Computed values

## hexagonal lanthana, (v_O–Hᵢ) defect complex, charge +1, on the O site with 6 La at 2.73 Å
DFT (r2SCAN) results
remark: such values missed their lab check, which had only other elements; the H fills the vacancy
initial-state contribution to the La 3d XPS binding-energy shift from the pristine crystal, averaged over 6 atoms 2.8 Å from the defect centre: 0.14 eV